First-principles data

β-SbO2 (C2/c, #15) by DFT (r2SCAN) (remark: without LO-TO splitting) → maximum zone-center phonon frequency (no LO-TO splitting) 801 cm^-1
BaO2 (Cmce, #64), negative charge carriers (e⁻) by r2SCAN + spin-orbit coupling → Seebeck coefficient at 900 K and a carrier concentration of 1e+18 cm⁻³ -799 μV/K, Seebeck coefficient at 900 K and a carrier concentration of 1e+19 cm⁻³ -601 μV/K, Seebeck coefficient at 900 K and a carrier concentration of 1e+20 cm⁻³ -402 μV/K, Seebeck coefficient at 900 K and a carrier concentration of 1e+21 cm⁻³ -201 μV/K
Ag2CaF8 (P4/mcc, #124) by DFT (r2SCAN) → energy above the convex hull 0.0 meV/atom, energy of cohesion 3.39 eV/atom, mass density 4.10 g/cm^3
WScYO6 (P-31c, #163), negative charge carriers (e⁻) by HSE06 + spin-orbit coupling → Seebeck coefficient at 300 K and a carrier concentration of 1e+18 cm⁻³ -682 μV/K, Seebeck coefficient at 300 K and a carrier concentration of 1e+19 cm⁻³ -485 μV/K, Seebeck coefficient at 300 K and a carrier concentration of 1e+20 cm⁻³ -299 μV/K, Seebeck coefficient at 300 K and a carrier concentration of 1e+21 cm⁻³ -144 μV/K
Na2CuP (Cmcm), at 300 K by DFT (r2SCAN) → median mean free path of heat-carrying phonons 11 nm, median vg (heat carriers) 2.4 km/s, median phonon lifetime (heat-carrying modes) 4.3 ps
Bi3O4Cl (C2/c, #15) by DFT (r2SCAN) → root-mean-square displacement of Bi along one axis at 0 K 0.033 Å, root-mean-square displacement of O along one axis at 0 K 0.064 Å, root-mean-square displacement of Cl along one axis at 0 K 0.072 Å
Zn3CdSe4 (P-4m2, #115), negative charge carriers (e⁻) by HSE06 + spin-orbit coupling → Seebeck coefficient at 900 K and a carrier concentration of 1e+18 cm⁻³ -382 μV/K, Seebeck coefficient at 900 K and a carrier concentration of 1e+19 cm⁻³ -195 μV/K, Seebeck coefficient at 900 K and a carrier concentration of 1e+20 cm⁻³ -66 μV/K
rankinite (Ca3Si2O7), positive charge carriers (holes) by HSE06 + spin-orbit coupling → Seebeck coefficient at 900 K and a carrier concentration of 1e+18 cm⁻³ 771 μV/K, Seebeck coefficient at 900 K and a carrier concentration of 1e+19 cm⁻³ 573 μV/K, Seebeck coefficient at 900 K and a carrier concentration of 1e+20 cm⁻³ 375 μV/K, Seebeck coefficient at 900 K and a carrier concentration of 1e+21 cm⁻³ 180 μV/K
double perovskite TaLuBa2O6, positive charge carriers (holes) by r2SCAN + spin-orbit coupling → maximum PF/τ at 300 K 22 ×10¹⁰ W/(m K² s), maximum PF/τ at 600 K 40 ×10¹⁰ W/(m K² s), maximum PF/τ at 900 K 45 ×10¹⁰ W/(m K² s)
Ca6S5 (C2/m, #12) by r2SCAN+rVV10 → phonon free energy at 50 K 36 meV/atom, phonon free energy at 100 K 34 meV/atom, phonon free energy at 200 K 20 meV/atom, phonon free energy at 298 K -5 meV/atom, phonon free energy at 600 K -123 meV/atom, phonon free energy at 1000 K -339 meV/atom
Al3Ga2Ba3 (P6_3/mmc, #194) by DFT (r2SCAN) → root-mean-square displacement of barium along the c axis at 298 K 0.199 Å, rms displacement of Ba perpendicular to c at 298 K 0.125 Å, root-mean-square displacement of gallium along the c axis at 298 K 0.106 Å, rms displacement of Ga perpendicular to c at 298 K 0.111 Å, root-mean-square displacement of aluminum along the c axis at 298 K 0.107 Å, rms displacement of Al perpendicular to c at 298 K 0.106 Å
Be2BaN2 (I4/mcm, #140) by DFT (r2SCAN) → ΔHf -1.15 eV/atom
MgSc2O4 (Fd-3m), at 600 K by DFT (r2SCAN) → phonon frequency at 50% of cumulative κ_lat (grain size 100 nm) 117 cm^-1, phonon frequency at 90% of cumulative κ_lat (grain size 100 nm) 325 cm^-1
Zn2SiO5 (Imm2, #44), Zn(2p3/2) photoemission peak by hybrid DFT (HSE06) → VBM-referenced binding energy (BE) 1017.26 eV
Bi2YO4I (P4/mmm, #123) by DFT (r2SCAN) → root-mean-square displacement of Y along one axis at 298 K 0.078 Å, root-mean-square displacement of Bi along one axis at 298 K 0.076 Å, root-mean-square displacement of O along one axis at 298 K 0.086 Å, root-mean-square displacement of I along one axis at 298 K 0.115 Å
MnSbS2Br (C2/m, #12) by r2SCAN+rVV10 and PBEsol+U → band center of the strongest IR absorption 145 cm^-1, highest infrared intensity among the vibrational modes 970 km/mol, infrared intensity sum 2360 km/mol, highest polar longitudinal optical phonon frequency 335 cm^-1
Hf2TlC (P63/mmc) by DFT (r2SCAN) → maximum phonon wavenumber 617 cm^-1, average phonon wavenumber 234 cm^-1, Debye temperature ΘD based on the mean phonon frequency ⟨ω⟩ 450 K, largest frequency gap in the phonon band structure 315 cm^-1, vibrational energy at 0 K 43.6 meV/atom, specific heat cv at 298 K 0.150 J/g·K
Ga4SbAs3 (P-43m, #215) by r2SCAN+rVV10 → mean linear thermal expansivity at 1000 K 7.1 ppm/K, mean linear thermal expansivity at 1300 K 7.1 ppm/K
TeOF2 (P2_1, #4) by DFT (r2SCAN) (remark: signs depend on the cell's orientation) → lattice contribution to the linear electro-optic coefficient r32 11.8 pm/V, lattice contribution to the linear electro-optic coefficient r12 6.10 pm/V, lattice contribution to the linear electro-optic coefficient r52 -3.40 pm/V, lattice contribution to the linear electro-optic coefficient r22 1.85 pm/V, lattice contribution to the linear electro-optic coefficient r43 1.67 pm/V, lattice contribution to the linear electro-optic coefficient r41 -0.81 pm/V
Ti4La2O11 (C2/c, #15) by DFT (r2SCAN) → theoretical lowest direct bandgap 3.67 eV
La2Hf2O5S2 (I4/mmm), at 600 K by DFT (r2SCAN) → intragrain lattice thermal conductivity along a for a grain size of 100 nm 4.4 W/m-K, intragrain lattice thermal conductivity along b for a grain size of 100 nm 4.4 W/m-K, lattice thermal conductivity along the c axis within a single 100 nm grain 1.5 W/m-K
ScAgBaSe3 (P2_1/m, #11) by r2SCAN+rVV10 → specific heat cv at 298 K 0.274 J/g·K
AlGa3P4 (P-43m, #215), negative charge carriers (e⁻) by r2SCAN + spin-orbit coupling → Seebeck coefficient at 900 K and a carrier concentration of 1e+18 cm⁻³ -683 μV/K, Seebeck coefficient at 900 K and a carrier concentration of 1e+19 cm⁻³ -485 μV/K, Seebeck coefficient at 900 K and a carrier concentration of 1e+20 cm⁻³ -292 μV/K, Seebeck coefficient at 900 K and a carrier concentration of 1e+21 cm⁻³ -133 μV/K
InAlS2 (C2/m) by r2SCAN+rVV10 → root-mean-square displacement of In along one axis at 298 K 0.143 Å, root-mean-square displacement of Al along one axis at 298 K 0.106 Å, root-mean-square displacement of S along one axis at 298 K 0.112 Å